compound	case	functional	remark	Cl 2p3/2 BE (vs. E_vac of the adsorbate-free surface, one-point calibration to experiment) [eV]
(101) face of alpha-cristobalite SiO2 carrying 4.9 hydroxyls per square nanometre as single silanols	Cl atom (in C10H10ClHf; bonded to Hf; accepting 2 H bonds from O) of the adsorbed product of the step O-H* + HfCp2Cl2 → O-Hf(C5H5)2Cl* + HCl, adsorbed at an areal density of 0.61/nm²	r2SCAN ΔSCF on r2SCAN+rVV10 geometries	its lab check passed, but had no case like this; the product may have lower forms	204.82